| Compound | Symmetry | Case | Functional | Result |
|---|---|---|---|---|
| Zr3MgO | Cmcm, no. 63 | - | r²SCAN | occupation n_4d per Zr atom 3.1; occupied Zr 4d band centre relative to E_F -1.54 eV; occupation n_2p per O atom 4.8; occupied O 2p band centre relative to E_F -7.16 eV |
| Ga3ZnZr3 | C2/m, no. 12 | - | r²SCAN | Zn–Ga nearest-neighbor distance 2.43 Å; minimum Ga–Ga interatomic distance 2.51 Å; Zr–Ga nearest-neighbor distance 2.80 Å |
| GaPt8Si2 | C2/m, no. 12 | - | r²SCAN | free-carrier plasma frequency 6.38 eV; RMS Fermi velocity 8.15 ×10⁵ m/s; ρ·λ 10.4 ×10⁻¹⁶ Ω m²; minimum plasma frequency 6.19 eV; ω_p,max 6.58 eV; ρ × λ (best axis) 10.0 ×10⁻¹⁶ Ω m² |
| Al3PdRu2 | P4/mmm, no. 123 | - | r²SCAN | imaginary part of the interband dielectric function at 0.5 eV 41; imaginary part of the interband dielectric function at 0.75 eV 40; imaginary part of the interband dielectric function at 1 eV 23; imaginary part of the interband dielectric function at 1.25 eV 12; imaginary part of the interband dielectric function at 1.5 eV 8.2; imaginary part of the interband dielectric function at 2 eV 9.1 |
| Bi3LaCa3 | P2_13, no. 198 | - | r²SCAN+rVV10 | mean Bader atomic volume of calcium 15.9 Å³; mean Bader atomic volume of lanthanum 25.6 Å³; mean Bader atomic volume of bismuth 51.4 Å³ |
| VPbRbO5 | C2/c, no. 15 | - | HSE | calculated minimum direct band gap 2.54 eV; calculated E_g^SOC 2.49 eV; calculated smallest same-k valence-to-conduction gap with SOC 2.56 eV |
| CeSiBO5 | P31 | - | r²SCAN+U | bandgap pressure coefficient α_P -2.6 meV/GPa; calculated band gap volume deformation potential 0.40 eV; calculated a_V (lowest direct gap) 0.40 eV; relative change in magnetic moment per unit volumetric strain, (dM/M)/(dV/V) 0.05; B 155 GPa |
| InSr5Ge2 | I4/mcm, no. 140 | - | r²SCAN | C11 58.8 GPa; C12 17.8 GPa; C13 17.6 GPa; C33 45.3 GPa; C44 17.6 GPa; C66 29.6 GPa |
| NiYGe | Imm2, no. 44 | - | r²SCAN | occupation n_4p per Ge atom 3.2; occupied Ge 4p band centre relative to E_F -2.90 eV |
| Ir5RuW2 | Amm2, no. 38 | Ru-99 Moessbauer spectrometry | r²SCAN | chemical isomer shift of Ru relative to ruthenium metal -0.13 mm/s; Ru quadrupole coupling constant -0.25 mm/s; EFG V_zz (Ru) -3.28 ×10²¹ V/m²; asymmetry parameter η of the Ru EFG tensor 0.37 |
| CaLa3Sb4 | Pm-3m | - | r²SCAN+rVV10 | DOS at E_F with SOC 0.49 per eV per atom |
| BaTeF | C2/m, no. 12 | - | r²SCAN+rVV10 | C11 72.7 GPa; C12 22.7 GPa; C13 32.1 GPa; C22 85.6 GPa; C23 29.7 GPa; C33 43.6 GPa |